Simulation summary

PET-OMat-S (machine-learned potential) predicts that a neutral Ag vacancy (12-fold site) in Ca6Ag16N (Im-3m) (46-atom cell, from the pure elements) has a defect formation energy of 0.8 eV.
mBEEF gives a neutral Zr antisite on the Bi site (Zr_Bi) (site 2 of 2) in calcium bismuth zirconium oxide (CaBi2ZrO6) (R3, no. 146) (30-atom supercell, referenced to the pure elements) (remark: doubtful: it includes the strain energy of another functional's geometry) a defect formation energy of -5.3 eV.
HSE06 predicts that a neutral O interstitial in ZnGeN2 (I-42d) (32-atom cell, from the pure elements) (remark: doubtful: it includes the strain energy of another functional's geometry) has a defect formation energy of 2.1 eV.
HSE06 gives a neutral missing Au atom (v_Au) (next to 6 In and 3 Sc) in ScAuIn intermetallic (P-62m, no. 189) (27-atom supercell, referenced to the pure elements) (remark: doubtful: it includes the strain energy of another functional's geometry) a defect formation energy of 1.1 eV.
PBEsol+D3 predicts that a neutral missing Te atom (v_Te) (site 2 of 6) in cadmium mercury telluride (Cd5HgTe6) (P1, no. 1) (24-atom supercell, referenced to the pure elements) (remark: doubtful: it includes the strain energy of another functional's geometry) has a defect formation energy of 2.5 eV.
BEEF-vdW predicts that a neutral missing S atom (v_S) (site 2 of 2) in Sn3PS4F3 (R3, no. 146) (33-atom supercell, referenced to the pure elements) (remark: doubtful: it includes the strain energy of another functional's geometry) has a defect formation energy of 0.8 eV.
GGA-PBEsol gives a neutral P antisite on the Ta site (P_Ta) (site 1 of 3) in Ta3Nb3AsP5 (Cm, no. 8) (36-atom supercell, referenced to the pure elements) a defect formation energy of 3.9 eV.
N12 gives a neutral missing Nb atom (v_Nb) (site 1 of 5) in tantalum niobium antimonide (TaNb12Sb3) (Pmmm, no. 47) (32-atom supercell, referenced to the pure elements) (remark: doubtful: it includes the strain energy of another functional's geometry) a defect formation energy of 3.8 eV.
GGA-PBEsol predicts that a neutral missing Si atom (v_Si) in Ge3Si2C (I-4m2, no. 119) (54-atom supercell, referenced to the pure elements) has a defect formation energy of 0.9 eV.
GGA-PBEsol gives a neutral missing Pt atom (v_Pt) (next to 8 Al, 1 Ni, 4 Pt and 1 Ru) in RuPt2Ni2Al5 intermetallic (P4mm, no. 99) (40-atom supercell, referenced to the pure elements) a defect formation energy of 1.9 eV.
r²SCAN gives a neutral missing Al atom (v_Al) in Ti2NiAl intermetallic (I4/mmm, no. 139) (32-atom supercell, referenced to the pure elements) a defect formation energy of 3.5 eV.
HSE06 predicts that a neutral missing Pd atom (v_Pd) (site 3 of 3) in Ba2SrPd4Sn3 intermetallic (P-4m2, no. 115) (30-atom supercell, referenced to the pure elements) (remark: doubtful: it includes the strain energy of another functional's geometry) has a defect formation energy of 1.4 eV.
optB88-vdW predicts that a neutral missing Ta atom (v_Ta) (next to 12 Cr, 3 Ga and 1 Ta) in Ta3Cr8Ga intermetallic (P3m1, no. 156) (36-atom supercell, referenced to the pure elements) (remark: doubtful: it includes the strain energy of another functional's geometry) has a defect formation energy of 4.5 eV.
GGA-PBEsol gives a neutral Cs vacancy in Cs2KCdF6 (C2/m) (30-atom cell, from the pure elements) a defect formation energy of 6.1 eV.
PET-OMat-S (machine-learned potential) predicts that a neutral missing W atom (v_W) (site 2 of 2) in tantalum tungsten carbide (Ta2W3C5) (Amm2, no. 38) (30-atom supercell, referenced to the pure elements) has a defect formation energy of 5.9 eV.
MACE-MPA-0 (machine-learned potential) predicts that a neutral missing Sn atom (v_Sn) (site 1 of 3) in indium tin sulfide (In2Sn3S7) (P21/m, no. 11) (48-atom supercell, referenced to the pure elements) has a defect formation energy of 1.1 eV.